Simulation summary

We ran GGA-PBEsol on Zr2HfS6 (space group No. 12) and found that its direction-averaged hole mass m_h (harmonic mean) is 0.548 m_e, its polycrystalline shear modulus in the Voigt-Reuss-Hill approximation is 32.29 GPa, its E_Hill is 79.45 GPa, its highest Gamma-point phonon wavenumber of the calculated cell is 400.6 cm⁻¹, its formation energy referenced to the C2/m phases of ZrS2 and HfS2 is -0.352 meV/atom and its ν (Hill average) is 0.230.

We ran PET-OMAD-S (machine-learned potential) on ZnCaBa2 (space group No. 35) and found that its highest Gamma-point phonon wavenumber of the calculated cell is 141.9 cm⁻¹.

When AlPOTe2Se (space group P1) is calculated with GGA-PBEsol, the polycrystalline P-wave velocity is 2.716 km s⁻¹, the isotropic aggregate V_S is 1.570 km s⁻¹ and the Debye temperature (elastic) is 174.6 K.

When AlCuNiTi (space group No. 216) is calculated with GGA-PBEsol, the B_0 is 164 GPa.

When GaIn4P4As (space group No. 119) (at 2 GPa) is calculated with DSH, the computed band gap is 1.49 eV.

When TiPtAu (space group I4mm) is calculated with MN15-L, the D(E) averaged from about 0.2 eV below to about 0.2 eV above E_F is 0.417 states/eV per atom and the Fermi-surface average of v_F is 4.438 10⁵ m/s.

We ran DFT-LDA on HfS2 (space group No. 166) (-0.5% uniaxial strain along [0001]) and found that its strain energy per atom is 0.188 meV/atom and its longitudinal stress in uniaxial tension (+) or compression (−) is -0.195 GPa.

We ran HSE on Ga3B4P7 (space group No. 119) (at 6 GPa) and found that its computed min. direct gap is 0.990 eV.

We ran HSE06+D3 on HfZrS2Se2 (space group Cm) (+3% uniaxial strain along [010]) (remark: without LO-TO splitting) and found that its highest phonon wavenumber at q = 0 (without LO–TO splitting) is 308 cm⁻¹.

We ran HSE on Zn2Mg3S3Se2 (space group No. 8) and found that its computed band gap is 3.37 eV.

When Nb3Ag2 (space group Fmmm) is calculated with HSE, the D(E) averaged from about 0.4 eV below to about 0.4 eV above E_F is 0.506 states/eV per atom.

We ran r²SCAN on GaNiMo2 (space group No. 216) and found that its lowest ω_opt(Γ) (< 0 if imaginary) is 152.9 cm⁻¹.